Computed values

Within MS1, trigonal ZrTaGaC [No. 164] is found to have a formation energy of -0.63 eV per atom. BaPdSn2 [Cmcm] was studied in r²SCAN+SOC, where its volume per atom equals 28.1 A^3/atom. trigonal In2AlAs2Sb [No. 164] was studied in DFT-r2SCAN, where its DOS near EF (about ±0.2 eV) equals 0.408 states/eV per atom. Within optB88-vdW, Zr5As4 [P63/mcm] is found to have a DOS near EF (about ±0.4 eV) of 0.562 states/eV per atom. Within DFT-r2SCAN, rhombohedral TiBi2FeO6 [No. 148] ((0001)-plane biaxial strain: -3%) is found to have a volume per atom of 12.0 A^3/atom. tetragonal Mn2CuIn3 [No. 123] was studied in DFT-r2SCAN, where its ρ equals 7.997 g/cm^3, its mean nearest-neighbour distance equals 2.874 Å, its a equals 3.036 Å, its c-axis lattice parameter equals 11.66 Å and its average nearest-neighbor distance at the 12-coordinate Cu site equals 2.887 Å. Within DFT-r2SCAN, tetragonal Tl2ZnF4 [No. 139] ((001)-plane biaxial strain: +2%) is found to have a lowest photon energy hν with α ≥ 10 μm⁻¹ of 4.378 eV, a R(589 nm) of 9.870 %, a real part of the complex refractive index at 589 nm of 1.916, a k at 589 nm of 0.000, a real part of the complex refractive index at 193 nm of 1.880 and a k at 193 nm of 0.731. tetragonal CuNb2Sb3 [No. 115] was studied in DFT-PBEsol, where its DOS near EF (about ±0.2 eV) equals 0.577 states/eV per atom, its GH equals 82.35 GPa, its Hill Young's modulus EH equals 205.4 GPa, its C11 equals 207.4 GPa, its C12 equals 106.6 GPa and its C13 equals 85.97 GPa. BiInS3 [R3m] (on the lattice of BiInSe3) was studied in HSE06+D3 (remark: doubtful), where its harmonic mean of the directional hole effective masses equals 1.086 m_0. Within DFT-r2SCAN, monoclinic Zr2W2N3 [No. 12] is found to have a volume per atom of 12.4 A^3/atom. Pb3CdS2Se2 [R3m] (-2.25% biaxial strain in the (11-20) plane, other dimensions held) was studied in vdW-DF-cx, where its harmonic mean of the directional hole effective masses equals 0.229 m_0, its strain energy per atom equals 11.86 meV/atom and its half-trace of the in-plane stress tensor (compression negative) equals -3.425 GPa. YBiO4 [I41/amd] (-0.8% biaxial strain in the (001) plane) was studied in DFT (LDA), where its calculated energy gap equals 0.89 eV. Within DFT-PBEsol, monoclinic WMo3N4 [No. 12] (-2% uniaxial deformation along [001]) is found to have a DOS near EF (about ±0.2 eV) of 0.446 states/eV per atom, a strain energy per atom of 6.803 meV/atom and a uniaxial stress (tension positive) of -10.79 GPa. tetragonal Mo3Pt5 [No. 123] was studied in PET-OMat-S (machine-learned potential), where its C44 equals 114.9 GPa, its Poisson's ratio from the Hill-averaged bulk and shear moduli equals 0.312, its polycrystalline longitudinal elastic wave velocity vl equals 4.737 km s⁻¹, its S-wave velocity of the polycrystalline material equals 2.477 km s⁻¹ and its elastic-constant Debye temperature TD equals 331.3 K. tetragonal MoCrIr6 [No. 123] (-1.5% uniaxial deformation along [100]) was studied in DFT-r2SCAN, where its net magnetization equals 0.28 Bohr magnetons per atom. hexagonal Ni8AgAu3 [No. 187] (constrained to the Ni8AgIn3 lattice) was studied in DFT-PBEsol, where its net magnetization equals 0.31 Bohr magnetons per atom.